When the recoil ejection of HCl from the surface of rearranged form of bare monoclinic HfO2(001), then modified (added HCl: 8.5 per nm²) (kick along the outward normal to the group HCl as a whole, which has no covalent bonds to the surface and whose Cl is outermost, 1.06 nm² cell at 0 K) is calculated with r2SCAN molecular dynamics (remark: not checked against measurements), the outward E_kin of HCl after escape (estimate for 0.1816 eV recoil) is 0.04 eV, the outward E_kin of HCl after escape (estimate for 0.3026 eV recoil) is 0.16 eV and the outward E_kin of HCl after escape (estimate for 0.5044 eV recoil) is 0.36 eV.